Computed values

## trilithium niobate [P-1, No. 2]
r2SCAN results
net spin moment: 0.00 μ_B/atom

## Sr2YAlO5 [P21/c, No. 14]
r2SCAN results
ΔE_f: -3.37 eV/atom

## YAuRu2O6 [P4/nbm, No. 125]
r2SCAN results
calculated smallest direct band-gap energy E_g,dir: 0.14 eV

## KBi2CuS4 [Cmc21, No. 36]
r²SCANh results
net spin moment: 0.00 μ_B/atom

## Ba4Zn3Fe2Si3O16 [P21, No. 4]
HSE06 results
calculated energy gap: 4.45 eV

## YBiIrSe5 [P-3m1, No. 164]
r²SCAN+rVV10 results
cell volume per atom: 25.3 Å³ per atom

## PtTi2Te4 [P3, No. 143]
r²SCAN+rVV10 results
remark: the magnetic order is undecided
max. atomic moment: 0.06 Bohr magnetons
net magnetization: 0.00 T
modulus of the electron spin polarization P(E_F): 8 %
E(lowest non-FM order) − E(FM): 0.2 meV per magnetic atom

## La2ZnNiS6 [Pc, No. 7]
r²SCAN+rVV10 results
ΔE_f: -1.50 eV/atom

## Ga2Te [R-3m, No. 166]
r²SCAN+rVV10 results
calculated energy gap: 0.94 eV

## MgO [Fm-3m]
r²SCAN+U results
calculated smallest direct band-gap energy E_g,dir: 5.68 eV
experiment: band gap = 7.8 eV (magnesia)

## Mn2GaC [R-3m, No. 166]
r2SCAN results
bulk elastic modulus: 166 GPa

## V2Cr4Ga3N3 [Cmcm, No. 63]
PBEsol+DMFT at 600 K, paramagnetic results
DMFT instantaneous local magnetic moment: 2.97 Bohr magnetons
long-lived local magnetic moment (DMFT): 2.43 Bohr magnetons
band gap of the paramagnetic state from DMFT: 0.0 eV